| Compound | Case | Method | Remark | ¹⁷O quadrupole coupling C_Q (eQV_zz/h) [MHz] |
|---|---|---|---|---|
| amorphous InGaZnO4 | O atom (bonded to 1 In, 1 Ga and 1 Zn at 1.84 to 2.19 Å), defect-free, quenched sample 2 | HSE06 on r2SCAN geometries | such values missed their lab check; a learned potential made the glass | 4.94 |